Computed values

r²SCAN run on triclinic Ga2YLuBa4O10 [P-1], (100)-oriented surface finished: surface energy per unit area = 0.94 J/m2
r²SCAN+rVV10 run on tetragonal Cd2PI [I-42d], (211)-oriented surface finished: surface energy per unit area = 0.50 J/m2
r²SCAN run on tetragonal CuScSi2As4 [I-4], (121)-oriented surface (remark: perhaps lowered by a distortion) finished: surface energy per unit area = 0.71 J/m2
r²SCAN run on monoclinic V2TlNa2Cs3O8 [Pm], (110)-oriented surface finished: surface energy per unit area = 0.31 J/m2
r²SCAN+rVV10 run on tetragonal LiGaS2 (lithium gallium sulfide) [I-42d], (102)-oriented surface finished: surface energy per unit area = 0.74 J/m2
r²SCAN run on tetragonal Mn2Si3 [P-4c2], (001)-oriented surface finished: surface energy per unit area = 1.28 J/m2
r²SCAN run on wurtzite Ge0.5Si0.5, (21-30)-oriented surface finished: surface energy per unit area = 1.26 J/m2
r²SCAN run on ScTi4C4O [P42/m], (120) surface finished: surface energy per unit area = 1.63 J/m2
r²SCAN run on Y7ZrW4N16 [R-3m], (11-23) surface finished: surface energy per unit area = 1.34 J/m2
r²SCAN+rVV10 run on monoclinic InSb3O6 [P2_1/c], (110)-oriented surface finished: surface energy per unit area = 0.61 J/m2
r²SCAN run on tetragonal ordered BeSn0.5Ge0.5P2 [I-4], (114)-oriented surface (remark: may be polar) finished: surface energy per unit area = 1.15 J/m2
r²SCAN+rVV10 run on trigonal Sn2PbPoTe2 [P3m1], (12-32)-oriented surface finished: surface energy per unit area = 0.39 J/m2
r²SCAN run on rhombohedral AlGaO3 [R3c], (0001)-oriented surface finished: surface energy per unit area = 1.67 J/m2
r²SCAN run on cubic Zn2AuLi [Fm-3m], (331)-oriented surface finished: surface energy per unit area = 1.06 J/m2
r²SCAN run on hexagonal Ti3GeN2 [P6_3/mmc], (10-11)-oriented surface finished: surface energy per unit area = 1.74 J/m2
r²SCAN run on Co2Pt [Immm], (101) surface finished: surface energy per unit area = 1.81 J/m2
r²SCAN run on Ti2Be2C3 [R-3m], (01-15) surface finished: surface energy per unit area = 1.75 J/m2
r²SCAN+rVV10 run on PbYBiZrO6 [P4bm], (001) surface (remark: may be polar) finished: surface energy per unit area = 0.49 J/m2
r²SCAN run on monoclinic Pt5AsSe3 [Pc], (102)-oriented surface finished: surface energy per unit area = 0.97 J/m2
LDA run on orthorhombic TcMo2VU8 [Pmmm], (112)-oriented surface finished: surface energy per unit area = 2.49 J/m2
r²SCAN+rVV10 run on Li7MgCu4Ge3Si [R3m], (0001) surface finished: surface energy per unit area = 0.93 J/m2
r²SCAN run on monoclinic LuLa3BaSi3O13 [P2_1], (010)-oriented surface finished: surface energy per unit area = 0.82 J/m2
r²SCAN+rVV10 run on Ba2Sr2AsPH2 [P21/m], (102) surface finished: surface energy per unit area = 0.68 J/m2
r²SCAN run on tetragonal TaP (tantalum phosphide) [I4_1md], (112)-oriented surface finished: surface energy per unit area = 2.39 J/m2
r²SCAN+rVV10 run on rhombohedral Au3SbS3 [R3c], (40-41)-oriented surface finished: surface energy per unit area = 0.62 J/m2
r²SCAN+rVV10 run on hexagonal TaKSe3 [P6_3/mmc], (30-31)-oriented surface finished: surface energy per unit area = 0.27 J/m2
r²SCAN run on HgGaAlSiAs4 [I-4], (121) surface finished: surface energy per unit area = 0.67 J/m2
r²SCAN run on tetragonal BeNi4Si [P4/mmm], (113)-oriented surface, no spin finished: surface energy per unit area = 2.20 J/m2
r²SCAN run on tetragonal GaZn2CuS4 [I-4], (102)-oriented surface finished: surface energy per unit area = 0.57 J/m2
r²SCAN run on Li2CN2 [I4/mmm], (100) surface finished: surface energy per unit area = 0.42 J/m2
r²SCAN run on hexagonal NbTi2 [P6/mmm], (11-22)-oriented surface finished: surface energy per unit area = 2.11 J/m2
r²SCAN run on monoclinic V2Nb2C3 [C2/m], (201)-oriented surface finished: surface energy per unit area = 2.31 J/m2